1. Nb2CN [Pm], -2% biaxial strain in the (100) plane: r2SCAN (100) out-of-plane strain 1.564 %